DFT results

| Crystal | Symmetry | System | Method | Remark | Result |
|---|---|---|---|---|---|
| bare MgO(100) | - | ordered monolayer of the carboxylic acid C9H18O2 (R-COOH → RCOO* + H*, R = octyl, H* on a surface anion), 4.55 molecules per nm², 2 per cell | rev-vdW-DF2 | this kind of calculation missed its lab check | z_max(molecules) − z_max(uncoated surface), excluding H atoms 11.1 Å |
| monoclinic HfO2 | P21/c, #14 | Sn-Mg pair (Sn(Hf)–Mg(Hf)), charge -1, spin 1/2, about C1 symmetry, nucleus: O with 1 Hf at 2.17 Å, 1 Mg at 2.17 Å and 1 Sn at 2.21 Å, with the most spin | HSE06 | this charge is never the stable one | smallest-magnitude principal value of the ¹⁷O hyperfine tensor 82.3 MHz; ¹⁷O principal hyperfine coupling constant (middle by magnitude) 84.9 MHz; oxygen-17 hyperfine interaction tensor eigenvalue farthest from zero -300 MHz; core spin-polarisation contribution to A_iso(¹⁷O) 109 MHz |
| amorphous In-Ga-Zn oxide (In:Ga:Zn = 10:1:1) | - | O atom (neighbours Ga at 1.81 Å (which has 4 O), Zn at 1.88 Å (4 O), In at 2.15 Å (5 O); 3.6 Å from the defect) at an O vacancy (charge 0; the missing O was bonded to 2 In and 1 Ga; nearest metals In at 1.7 Å, Ga at 1.8 Å, In at 2.6 Å, Zn at 3.7 Å and Ga at 3.8 Å) | LAK with a full core hole on r²SCAN geometries | such values missed their lab check; a learned potential made the glass | defect-induced shift of the same atom's O K-edge onset 0.09 eV; O K-edge XAS spectral centroid relative to that of the same atom in the absence of the defect 0.12 eV |
| nitrogen dangling bond with three Ga neighbours plus an added F atom, near the interface of an Al2SiO5 on GaN(0001) stack | - | 1.2 Å from the Al2SiO5/N-face GaN(000-1) interface (interface 2), on the GaN side | HSE06 | one site in one model; the site was built around H, so may be tight; a lower structure may be missing; the passivant doesn't stay bonded at the defect; the defect moves or rebonds away from this site; its depth differs with its charge; not checked against measurements | ΔE(passivation) with F2 molecules as the source or sink of atoms, for εF at midgap in GaN (negative values exothermic) -2.92 eV; reaction energy for defect + HF → passivated defect + 1/2 H2 (negative if exothermic), Fermi level at midgap of GaN -0.01 eV |
| Sn diffusion along the coincidence interface of Mo(001) with TiN(001) | - | 8:9 lattice match, 45° rotation, strains of -0.7% and -0.7% in TiN | PBEsol | the same calculation in r2SCAN missed its lab check; an idealized interface | segregation energy, E_seg, with respect to the most stable bulk site in Mo (negative for attraction) -1.29 eV |
| ZrSiO4 | I41/amd | Al on Si's site next to Al on Si's site, charge -1, spin 1/2, about Cs symmetry, nucleus: Al with 4 O at 1.73 Å, part of the defect, 3.3 Å from the atom with the most spin | DD-PBE0 on HSE06 geometries | this charge is never the stable one; the isotropic part lacks core polarization | ²⁷Al isotropic hyperfine coupling constant -2.52 MHz; b(²⁷Al) = (A∥ − A_iso)/2 0.42 MHz |
| O vacancy with 2 H atoms added near the interface between HfO2 and Si(001) | - | d = 6.5 Å from interface 1 (upper Si(001)/a-HfO2 interface) into amorphous HfO2 | HSE06 | one site in one model; this method missed its lab check | thermodynamic charge-state transition energy (+2/0) from the top of the silicon valence band 0.97 eV |
| V_O defect in amorphous In-Ga-Zn oxide, In/Ga/Zn = 2/1/2 | - | averaged over samples | DD-PBE0 + transition-state theory with r²SCAN prefactors | a learned potential made the glass; not checked against measurements | log10 of the effective defect diffusivity in cm²/s at 100 °C, Fermi level at the conduction band minimum, including trapping at charge 0 -23.5 |
| reaction 3 WOF4(g) + 1/2 chd(g) → W(s) + 2 WF6(g) + 3 CO(g) + 2 H2(g) | - | chd: 1,3-cyclohexadiene | optB88-vdW//rev-vdW-DF2 | this method missed its lab check, putting depositions too far uphill | electronic reaction energy ΔEr 5.70 eV; ΔrG at 200 °C, pi = 1 bar for every gas 2.99 eV; ΔrG at 300 °C, pi = 1 bar for every gas 2.53 eV; ΔrG at 400 °C, pi = 1 bar for every gas 2.07 eV |
| Ir(Me-amd)(CO)2(g) + CH3(g) → Ir(CH3NC(CH2)NCH3)(CO)2(g) + CH4(g) | - | Me-amd: N,N'-dimethylacetamidinate | ωB97X-D3(BJ) | - | change in entropy from reactants to products at 298 K and 1 bar -11.4 J/(mol K); zero-point vibrational energy contribution to the heat of reaction 4.3 kJ/mol |
| homogeneous gas reaction RuOF4 + HI → Ru(OH)F4I (addition route) | - | - | r²SCAN-D4//ωB97X-D3(BJ) | not checked against measurements; spin-contaminated | activation enthalpy at 298 K relative to the separated reactants on the singlet surface 76.9 kJ/mol |
| HBr adsorbed on α-quartz SiO2(10-10) with 7.6 vicinal silanols per nm² | - | coverage 0.76 per nm², intact | rev-vdW-DF2//r²SCAN+rVV10 | the same calculation in r2SCAN+rVV10 missed its lab check | adsorption energy, negative when adsorption is favourable -0.32 eV |
| zinc-blende GaP | F-43m | interstitial P, net spin 0 μB at charge +1 and 1 μB at charge 0, in a metastable form at charge +1 | HISS | other motions may carry the capture; such barriers missed their lab check, and real ones can be far lower | non-radiative electron-capture barrier by Marcus theory, starting from charge state +1 2.33 eV |
| β-Ga2O3 | C2/m | Cd on Ga's site, on the Ga site with 6 O neighbours at a mean 2.00 Å, net spin 1 μB at charge 0 and 0 μB at charge -1 | r²SCAN | such values missed their lab check | effective vibrational quantum ħΩ at charge 0 along the generalized coordinate Q between charge states 0 and -1 29 meV; ΔE_rel at q = -1, initial geometry q = 0 0.59 eV; S (q = -1, from the q = 0 geometry) 13; effective vibrational quantum ħΩ at charge -1 along the generalized coordinate Q between charge states 0 and -1 33 meV; 0 K emission peak width (FWHM) for capture of a CBM electron by the 0 charge state 0.44 eV |
| amorphous oxide with a metal composition of In:Ga:Zn = 1:1:2 | - | 18 In atoms, no defects, quench #8 | LAK on r²SCAN geometries | such values missed their lab check, which had only other elements; a learned potential made the glass | mean abs(C_Q) of In-115 over all sites 204 MHz; site-averaged magnitude of the ¹¹⁵In NMR quadrupolar coupling C_Q (8 sites with 5 O in the first coordination shell) 211 MHz; site-averaged magnitude of the ¹¹⁵In NMR quadrupolar coupling C_Q (8 sites with 6 O in the first coordination shell) 170 MHz |
| Ga-Zn-O in the amorphous phase (Ga:Zn at. ratio 5:1) | - | Ga atom (neighbours O at 1.88, 1.95, 2.03 and 2.11 Å; H at 1.55 Å; nearest metal Ga at 3.03 Å; 1.55 Å from the defect) at interstitial H (charge -1; as H on metal; nearest metals Ga at 1.6 Å, Ga at 2.7 Å, Ga at 3.2 Å, Ga at 3.2 Å and Zn at 3.4 Å) | r²SCAN | not checked against measurements; a learned potential made the glass; usually not the lowest form at this charge; includes a lasting rearrangement of the glass; without the cell's charged background, about 0.2 eV higher per unit of positive charge; with the core hole its sign may differ | initial-state Ga 1s core-level binding energy shift relative to the Ga average in the defect-free film -0.50 eV; Ga 1s binding energy shift in the initial-state approximation, relative to the same atom without the defect -0.45 eV |